Computed values

Calculations on substitutional La on the Ca site (La(Ca)) in olivine-type Ca2SiS4 (growth environment most conducive to this defect, lattice site 4c (0.23, 0.25, 0.48)) with r2SCAN with HSE06 band edges (remark: further charges may be stable) yield a defect formation energy at the valence band maximum (q = +1) of -1.76 eV. With r2SCAN with HSE06 band edges, we obtain for interstitial Ag in Ag3AuSe2 [I4132] (in the growth that favours it most) a defect formation energy at the valence band maximum (q = +1) of -0.08 eV and a defect formation energy at the valence band maximum (q = 0) of 0.80 eV. With r2SCAN+rVV10 with HSE06 band edges, we obtain for substitutional Ba on the Cs site (Ba(Cs)) in monoclinic HfAgCsTe3 [No. 11] (growth conditions most conducive to defect formation) a defect formation energy at the valence band maximum (q = +1) of 0.45 eV and a defect formation energy at the valence band maximum (q = 0) of 1.18 eV. With r2SCAN+rVV10 with HSE06 band edges, we obtain for substitutional N on the Se site (N(Se)) in monoclinic As2SeS2 [No. 14] (growth conditions most conducive to defect formation) a defect formation energy at the valence band maximum (q = +1) of 3.00 eV, a defect formation energy at the valence band maximum (q = 0) of 3.21 eV and a defect formation energy at the valence band maximum (q = -1) of 3.84 eV.